Computed values

Formula	Symmetry	Theory	Remark	Energy of mixing from Hf4NbMoN6 and Hf4NbMoC6 in the Amm2 structure [meV/atom]
Hf4NbMoC2N4	P1	HISS+SOC	doubtful: it includes the strain energy of another functional's geometry	-5.527